When a Ga atom (bonded to 4 O; 3.83 Å from the defect) at an O vacancy holding one H (charge -1; as H on metal; the missing O was bonded to 2 In and 1 Ga; nearest metals Ga at 1.8 Å, In at 2.2 Å, Zn at 2.7 Å, Ga at 3.0 Å and In at 3.2 Å) in low-density amorphous InGaZnO4 (4.75 g/cm³) is calculated with LAK on r2SCAN geometries (remark: such values missed their lab check; a learned potential made the glass; it may ionize in a larger cell; metals trap two of the electrons, and in HSE06 such forms are almost never as stable as charge +1), the ⁷¹Ga quadrupole coupling C_Q (eQV_zz/h) is -10.2 MHz.

We ran HSE06 on the carbon–vacancy complex (CO–VO) in ordered Hf0.5Zr0.5O2 (#7) (polar orthorhombic phase, Hf and Zr in alternate (001) planes, charge +1, spin 1/2, on the O site with 2 Hf and 2 Zr at a mean 2.19 Å and the O site with 2 Hf and 2 Zr at a mean 2.19 Å, about C1 symmetry, nucleus: O with 2 Hf at 2.04 to 2.13 Å and 1 Zr at 2.14 Å, 2.84 Å from the atom with the most spin) (remark: this charge is never the stable one) and found that its isotropic ¹⁷O HFCC is -8.93 MHz, its b(¹⁷O) in A∥ = a + 2b is -5.60 MHz, its CQ(¹⁷O) is 1.53 MHz, its electric field gradient asymmetry parameter is 0.34, its spin density integrated over the atom's Voronoi cell is 0.038 electrons and its net s-electron spin within the atom's projector augmented-wave sphere is 0.001 electrons.

We ran DD-PBE0 on HSE06 geometries on arsenic at the nitrogen position (AsN) in GaN (charge +1, spin 1/2, about C1 symmetry, nucleus: As with 4 Ga at 2.28 to 2.36 Å, part of the defect and with the most spin) and found that its eQV_zz/h at the ⁷⁵As nucleus is 225 MHz and its spin density integrated over the atom's Voronoi cell is 0.374 electrons.

When P42/nmc tetragonal Hf0.5Zr0.5O2, Be on 3.12% of cation sites, compensating O vacancies on 1.56% of O sites (stress-free, Zr16Hf15BeO63 SQS supercell, one configuration) is calculated with HSE06 (remark: not checked against measurements; the tetragonal cell is distorted, and is tetragonal only on average), the min(apc, bpc, cpc) is 5.071 Å, the intermediate pseudocubic lattice parameter is 5.073 Å and the largest pseudocubic lattice parameter is 5.200 Å.

When an Al atom (bonded to 3 Cl, and to O of the surface) of intact adsorbed AlCl3 on Mo(110) with one threefold-site O atom per two top-layer Mo atoms (2×1 periodicity) (θ = 0.89 nm⁻²) is calculated with r2SCAN on r2SCAN+rVV10 geometries (remark: at best metastable, as a reacted form is lower), the net Bader charge of the aluminum atom in the ground state is 2.41 e, the final-state partial charge on Al from Bader analysis, including the charge of the core hole is 2.58 e and the Bader electrons gained by the adsorbate upon core-hole creation (overestimates the charge transfer) is 0.48.

When an extra F atom in amorphous Ta4N5 (in one cell, at the highest saddle of the easiest endless path, with nearby atoms Ta 2.01, Ta 2.09, N 2.18, Ta 2.31 Å away, without zero-point energy) is calculated with r2SCAN (remark: not checked against measurements; a most stable site has a host atom moved to another place, and a lower one may have been missed; an unconverged hop may be higher; for H in metallic glasses such barriers are mostly above the measured ones; a learned potential made the glass), the diffusion barrier is 2.67 eV.

We ran rev-vdW-DF2 with HSE06 band edges on sodium at the silicon position (NaSi) in beta-Si3N4 (chemical potentials referenced to the elemental phases) (remark: not converged with the cell's size; an unsure finite-size correction; not checked against measurements) and found that its energy of defect formation with the Fermi level at the gap centre is 6.01 eV and its preferred defect charge q with the electron chemical potential at mid-gap is -3 e.

We ran r2SCAN+rVV10//rev-vdW-DF2 on Zn(C2H5)(ads) on Co(0001) (remark: the same calculation in rev-vdW-DF2 missed its lab check) and found that its formation energy relative to Zn(s), CH4(g) and H2(g) is 0.95 eV.

When SiCl2SiCl3* → SiCl3* + SiCl2* on Si-terminated NbSi2(10-12) is calculated with harmonic transition-state theory on rev-vdW-DF2 (remark: this method missed its lab check on barriers; the saddle has no imaginary mode on a rigid slab), the log10 kf(200 °C) in s⁻¹ is 7.9, the log10 kf(300 °C) in s⁻¹ is 8.7, the log10 kf(400 °C) in s⁻¹ is 9.2 and the 300 °C reverse rate constant per site at unit coverages, log10(k/s⁻¹) is 4.9.

When gaseous InMe2(SiH3) (name: dimethyl(silyl)indium) is calculated with ωB97M-V without VV10//ωB97X-D3(BJ) (remark: not checked against measurements), the mean static electronic polarisability is 14.7 Å^3.

We ran PBEsol on r2SCAN+rVV10 geometries on Ruddlesden-Popper Sr2ZrO4 ((001) film at -2% biaxial strain, space group Pbca, the ideal Ruddlesden-Popper cell's axes a ≤ b) (remark: not checked against measurements) and found that its ⟨Z*aa⟩ of O is -2.64 e, its average Born effective charge of O along the b axis is -2.64 e and its average dynamical effective charge of oxygen in the c direction is -2.58 e.

We ran r2SCAN+rVV10 on a surface W atom (bonded to 10 W, and to Cl of the adsorbate; level with the adsorbate-free surface's top heavy atom; one of 3 alike) beside reacted TaCl5 (split into Cl4Ta (on W) and Cl (on W)) on bare W(110) (coverage 0.88 per nm²) (remark: other products may be lower) and found that its smallest bonded W–W distance is 2.69 Å, its largest bond length d(W–W) is 3.18 Å and its r(W_surf–Cl_ads) is 2.59 Å.

When a tungsten interstitial (W_i) in AlAs is calculated with DD-RSH-CAM (remark: a lower state may be missing; this method missed its lab check on levels), the zero-phonon line energy E_ZPL for capture of a hole by the defect with charge 0 is 1.20 eV, the lattice reorganization energy λ (h⁺ capture, initial q = 0) is 0.18 eV, the mean energy of the phonons coupled to hole capture by a centre of charge 0 is 40 meV, the Huang–Rhys factor S (lower bound, hole capture, q = 0) is 4.6, the classical barrier ΔEb for non-radiative hole capture in the 0 charge state is 1.40 eV and the luminescence peak if a centre of charge 0 captures a hole radiatively is 1.02 eV.

When the (110) Fe surface (#229) (surface relaxed with 1×1 periodicity, 15.8 Å slab terminated at a 1.97 Å interplanar gap) is calculated with PBEsol, the E_vac − EF is 4.96 eV. As measured, the (110) surface of Fe (Im-3m) has a work function of 5.05 eV (bcc, single crystal, (110) face).

When the band of the antisymmetric Si-H stretch of SiH2 bonded to Si (mixed with the Si-H stretch of SiH2 bonded to Ge and Si; one mode per cell) at the reacting site after the step Si2H6(g) → Si2H5* + H* (at the two atoms of one dimer (bare Si and bare Ge)) on Si(001)-2×1 surface without adsorbates (cell covering 2.4 square nanometres) is calculated with PBEsol (remark: the product may have lower forms), the bond length averaged over the stretching bonds is 1.502 Å.

We ran ωB97M-V//r2SCAN+rVV10 with a CCSD(T) cluster correction on the reaction O-SiMe2(NMe2)* + H2O + H2O → O-SiMe2(OH)* + HNMe2 + H2O (co-reactant's ligand exchange; following O-H* + SiMe2(NMe2)2 → O-SiMe2(NMe2)* + HNMe2; the grafted Si is bonded to one O of the surface) on OH-terminated α-cristobalite SiO2(101), 4.9 single SiOH/nm² (cell cross-section 1.63 nm² parallel to the surface) (remark: not checked against measurements) and found that its pre-reaction co-adsorption energy of both molecules, negative for binding is -0.71 eV, its reaction energy with both reactants and products at infinite separation is -0.26 eV, its E_rxn with the gaseous product still adsorbed, relative to the separated reactants is -1.15 eV and its E(both gaseous products desorbed) − E(both adsorbed) is 0.90 eV.